First-principles data

## IrCo2NiSi4 (Pm)
DFT (PBEsol) results
formation energy per atom: -0.7 eV/atom

## Sn2CuSbBr8 (P4mm, tetragonal)
rev-vdW-DF2 results
formation energy per atom: -0.6 eV/atom